DFT results

WMoSi4(1 0 0) (Cmmm, orthorhombic), 9.0 Å thick film
functional: DFT-PBEsol
N(E) within ~0.2 eV of EF: 0.453 states/eV per atom